First-principles data

r2SCAN + spin-orbit coupling gives 3R-molybdenum(IV) selenide a spin-splitting energy ΔE (VB) of 0.00 meV and a CB spin splitting of 31 meV. r2SCAN + spin-orbit coupling predicts that YCl2F (Immm, orthorhombic) has a spin-splitting energy ΔE (VB) of 0.00 meV, a valence-band spin-splitting coefficient α of 0.00 eV Å, a CB spin splitting of 0.00 meV and a CB spin-splitting coefficient α of 0.00 eV Å. r2SCAN + spin-orbit coupling gives CsCa2Br5 (Immm, orthorhombic) a spin-splitting energy ΔE (VB) of 0.00 meV, a valence-band spin-splitting coefficient α of 0.00 eV Å, a CB spin splitting of 0.00 meV and a CB spin-splitting coefficient α of 0.00 eV Å. r2SCAN + spin-orbit coupling predicts that CsPa(PO4)2 (P-3, trigonal) has a spin-splitting energy ΔE (VB) of 0.00 meV, a valence-band spin-splitting coefficient α of 0.00 eV Å, a CB spin splitting of 0.00 meV and a CB spin-splitting coefficient α of 0.00 eV Å. r2SCAN + spin-orbit coupling predicts that C15H13Cl2NOS (P-1, triclinic) has a spin-splitting energy ΔE (VB) of 0.00 meV, a valence-band spin-splitting coefficient α of 0.00 eV Å, a CB spin splitting of 0.00 meV and a CB spin-splitting coefficient α of 0.00 eV Å. r2SCAN + spin-orbit coupling predicts that Ba3P2 (tribarium diphosphide) (P-3m1, trigonal) has a spin-splitting energy ΔE (VB) of 0.00 meV, a valence-band spin-splitting coefficient α of 0.00 eV Å, a CB spin splitting of 0.00 meV and a CB spin-splitting coefficient α of 0.00 eV Å. r2SCAN + spin-orbit coupling gives NaCl-type sodium hydride a spin-splitting energy ΔE (VB) of 0.00 meV, a valence-band spin-splitting coefficient α of 0.00 eV Å, a CB spin splitting of 0.00 meV and a CB spin-splitting coefficient α of 0.00 eV Å. r2SCAN + spin-orbit coupling predicts that Na9O2Br3 (P-3m1, trigonal) has a spin-splitting energy ΔE (VB) of 0.00 meV, a valence-band spin-splitting coefficient α of 0.00 eV Å, a CB spin splitting of 0.00 meV and a CB spin-splitting coefficient α of 0.00 eV Å. r2SCAN + spin-orbit coupling gives Cs5H2F3 (C2/m, monoclinic) a spin-splitting energy ΔE (VB) of 0.00 meV, a valence-band spin-splitting coefficient α of 0.00 eV Å, a CB spin splitting of 0.00 meV and a CB spin-splitting coefficient α of 0.00 eV Å. r2SCAN + spin-orbit coupling predicts that Cs5NbS4F2 (Amm2, orthorhombic) has a spin-splitting energy ΔE (VB) of 0.00 meV and a CB spin splitting of 1 meV. r2SCAN + spin-orbit coupling gives In4SnS8 (stannum indium sulfide) (R3m, rhombohedral) a spin-splitting energy ΔE (VB) of 1 meV, a CB spin splitting of 0.00 meV and a CB spin-splitting coefficient α of 0.07 eV Å. r2SCAN + spin-orbit coupling predicts that NaCdBr3 (R-3, rhombohedral) has a spin-splitting energy ΔE (VB) of 0.00 meV, a valence-band spin-splitting coefficient α of 0.00 eV Å, a CB spin splitting of 0.00 meV and a CB spin-splitting coefficient α of 0.00 eV Å. r2SCAN + spin-orbit coupling predicts that C13H22O (P21) has a spin-splitting energy ΔE (VB) of 0.00 meV and a CB spin splitting of 0.00 meV. r2SCAN + spin-orbit coupling gives BiGaHfO5 (C2/c, monoclinic) a spin-splitting energy ΔE (VB) of 0.00 meV, a valence-band spin-splitting coefficient α of 0.00 eV Å, a CB spin splitting of 0.00 meV and a CB spin-splitting coefficient α of 0.00 eV Å. r2SCAN + spin-orbit coupling predicts that BiTiBO5 (C2/c) has a spin-splitting energy ΔE (VB) of 0.00 meV, a valence-band spin-splitting coefficient α of 0.00 eV Å, a CB spin splitting of 0.00 meV and a CB spin-splitting coefficient α of 0.00 eV Å. r2SCAN + spin-orbit coupling gives Rb2(OH)I (P21/m) a spin-splitting energy ΔE (VB) of 0.00 meV, a valence-band spin-splitting coefficient α of 0.00 eV Å, a CB spin splitting of 0.00 meV and a CB spin-splitting coefficient α of 0.00 eV Å. r2SCAN + spin-orbit coupling predicts that C12H19NO6 (P21, monoclinic) has a spin-splitting energy ΔE (VB) of 0.00 meV and a CB spin splitting of 0.00 meV. r2SCAN + spin-orbit coupling predicts that C7H4AgNO2S2 (P21/c, monoclinic) has a spin-splitting energy ΔE (VB) of 0.00 meV, a valence-band spin-splitting coefficient α of 0.00 eV Å, a CB spin splitting of 0.00 meV and a CB spin-splitting coefficient α of 0.00 eV Å. r2SCAN + spin-orbit coupling gives SrZn(CO3)2 (R-3, rhombohedral) a spin-splitting energy ΔE (VB) of 0.00 meV, a valence-band spin-splitting coefficient α of 0.00 eV Å, a CB spin splitting of 0.00 meV and a CB spin-splitting coefficient α of 0.00 eV Å. r2SCAN + spin-orbit coupling gives CsAgTe (P-6m2, hexagonal) a spin-splitting energy ΔE (VB) of 0.00 meV and a CB spin splitting of 0.00 meV. r2SCAN + spin-orbit coupling predicts that AgAlSe2 (P-4m2) has a spin-splitting energy ΔE (VB) of 0.00 meV, a CB spin splitting of 0.00 meV and a CB spin-splitting coefficient α of 0.09 eV Å. r2SCAN + spin-orbit coupling gives K2Ca2Ge2O7 (P-31m, trigonal) a spin-splitting energy ΔE (VB) of 0.00 meV, a valence-band spin-splitting coefficient α of 0.00 eV Å, a CB spin splitting of 0.00 meV and a CB spin-splitting coefficient α of 0.00 eV Å. r2SCAN + spin-orbit coupling gives CsKHfSe3 (C2/c, monoclinic) a spin-splitting energy ΔE (VB) of 0.00 meV, a valence-band spin-splitting coefficient α of 0.00 eV Å, a CB spin splitting of 0.00 meV and a CB spin-splitting coefficient α of 0.00 eV Å. r2SCAN + spin-orbit coupling predicts that Cu2CdO4 (I41/amd, tetragonal) has a spin-splitting energy ΔE (VB) of 0.00 meV, a valence-band spin-splitting coefficient α of 0.00 eV Å, a CB spin splitting of 0.00 meV and a CB spin-splitting coefficient α of 0.00 eV Å. r2SCAN + spin-orbit coupling gives NaCuZrSe2S (C2/m, monoclinic) a spin-splitting energy ΔE (VB) of 0.00 meV, a valence-band spin-splitting coefficient α of 0.00 eV Å, a CB spin splitting of 0.00 meV and a CB spin-splitting coefficient α of 0.00 eV Å. r2SCAN + spin-orbit coupling predicts that PtSe2O5 (C2/c, monoclinic) has a spin-splitting energy ΔE (VB) of 0.00 meV, a valence-band spin-splitting coefficient α of 0.00 eV Å, a CB spin splitting of 0.00 meV and a CB spin-splitting coefficient α of 0.00 eV Å. r2SCAN + spin-orbit coupling predicts that SrHfO3 (strontium hafnium oxide) (Cmcm, orthorhombic) has a spin-splitting energy ΔE (VB) of 0.00 meV, a valence-band spin-splitting coefficient α of 0.00 eV Å, a conduction-band split-off energy of 0.26 eV, a CB spin splitting of 0.00 meV and a CB spin-splitting coefficient α of 0.00 eV Å. r2SCAN + spin-orbit coupling gives Sc3SnS6 (R-3) a spin-splitting energy ΔE (VB) of 0.00 meV, a valence-band spin-splitting coefficient α of 0.00 eV Å, a CB spin splitting of 0.00 meV and a CB spin-splitting coefficient α of 0.00 eV Å. r2SCAN + spin-orbit coupling predicts that NbSe2Br2 (C2/m, monoclinic) has a spin-splitting energy ΔE (VB) of 0.00 meV, a valence-band spin-splitting coefficient α of 0.00 eV Å, a CB spin splitting of 0.00 meV and a CB spin-splitting coefficient α of 0.00 eV Å. r2SCAN + spin-orbit coupling gives C6H7NS (Pc) a spin-splitting energy ΔE (VB) of 0.00 meV and a CB spin splitting of 0.00 meV. r2SCAN + spin-orbit coupling gives Bi2Ge2S5 (P-3m1, trigonal) a spin-splitting energy ΔE (VB) of 0.00 meV, a valence-band spin-splitting coefficient α of 0.00 eV Å, a CB spin splitting of 0.00 meV and a CB spin-splitting coefficient α of 0.00 eV Å. r2SCAN + spin-orbit coupling gives SrZn2Cl6 (C2/c, monoclinic) a spin-splitting energy ΔE (VB) of 0.00 meV, a valence-band spin-splitting coefficient α of 0.00 eV Å, a CB spin splitting of 0.00 meV and a CB spin-splitting coefficient α of 0.00 eV Å.